DFT results

At the r²SCAN level, a (111)-oriented surface of rock-salt TiN (outermost layer a half layer of Ti, subsurface N) shows a surface energy of 3.3 J/m². According to r²SCAN, a (11-20)-oriented surface of Ga2ZnIrSc4 [#166] (outermost layer Ga2ZnIrSc4, subsurface Ga2ZnIrSc4) has a surface energy of 1.3 J/m². According to r2SCAN+U, a (01-12)-oriented surface of V2Ni2BaO8 [#148] (outermost layer O, subsurface Ni) has a surface energy of 0.7 J/m². At the r²SCAN level, the (101) surface of DyCuSb2 [P4/nmm] (ending in Sb over CuSb) shows a surface energy of 0.8 J/m². At the r²SCAN level, a (110)-oriented surface of β-WSnO4 (outermost layer SnO, subsurface O) shows a surface energy of 0.3 J/m². Experiment gives ZrO2 (monoclinic, P21/c) a mean surface energy of 3.4 J/m² (surface enthalpy, anhydrous surface, averaged over facets, calorimetry on nanoparticles). According to r²SCAN, a (011)-oriented surface of antipolar orthorhombic ZrO2 (outermost layer Zr, subsurface 2 O) has a surface energy of 1.5 J/m². According to r²SCAN, the (10-11) surface of Sc5Ge3 [P63/mcm] (ending in half a plane of Sc over Ge, Sc, ScGe, Sc, Ge, 2 Sc and Ge) has a surface energy of 1.6 J/m². At the r²SCAN level, a (10-11)-oriented surface of AuCo2Ge4 [#166] (outermost layer Ge, subsurface Ge and Co) shows a surface energy of 1.0 J/m². According to r²SCAN, a (001)-oriented surface of CaO2 [#139] (outermost layer O, subsurface Ca) has a surface energy of 0.2 J/m². At the r²SCAN level, the (10-11) surface of KTlO2 [R-3m] (ending in half a plane of K over O) shows a surface energy of 0.6 J/m². According to r²SCAN, a (110)-oriented surface of InPd2Er2 [#127] (outermost layer a half layer of In, subsurface Er) has a surface energy of 1.4 J/m². At the r²SCAN level, a (101)-oriented surface of ZrAg2F6 [#136] (outermost layer AgF, subsurface F) shows a surface energy of 0.2 J/m². At the r²SCAN level, a (010)-oriented surface of Ga2PdTb [#63] (outermost layer Tb, subsurface 2 Ga) shows a surface energy of 1.2 J/m². At the r²SCAN level, the (10-12) surface of BiFeIrO6 [P-31c] (ending in O over O, O and O) shows a surface energy of 0.7 J/m². According to r2SCAN+rVV10, the (100) surface of Ba2P7Br [P21/m] (ending in Ba over Br) has a surface energy of 0.5 J/m². At the r²SCAN level, the (110) surface of Al5O6(BO3) [Cmc21] (ending in B over O) shows a surface energy of 2.0 J/m². At the r2SCAN+rVV10 level, a (10-11)-oriented surface of BaPb2C2O6F2 [#166] (outermost layer Pb, subsurface O (out of 3 O), F, C, 2 O (out of 3 O) and Ba) shows a surface energy of 0.6 J/m². According to r²SCAN, a (110)-oriented surface of RuZnO4 [#13] (outermost layer 2 O, subsurface ZnRu) has a surface energy of 0.6 J/m². At the r²SCAN level, a (0001)-oriented surface of Ga2Ru3Hf [#164] (outermost layer a half layer of Ru, subsurface Ga) shows a surface energy of 2.4 J/m². According to r²SCAN, the (111) surface of NiIr [C2/m] (ending in NiIr over NiIr) has a surface energy of 2.3 J/m². According to r²SCAN, a (100)-oriented surface of PtCaGe2 [#63] (outermost layer PtCaGe2, subsurface PtCaGe2) has a surface energy of 1.0 J/m². According to r²SCAN, a (010)-oriented surface of U2O2Cl5 [#65] (outermost layer a half layer of Cl, subsurface 2 Cl) has a surface energy of 0.1 J/m². At the r2SCAN+rVV10 level, a (001)-oriented surface of K2CdSbS4H [#2] (outermost layer H, subsurface S, K and Cd) shows a surface energy of 0.3 J/m². According to r²SCAN, a (11-20)-oriented surface of hexagonal LaO3H3 (outermost layer 2 H, subsurface O and O) has a surface energy of 0.5 J/m².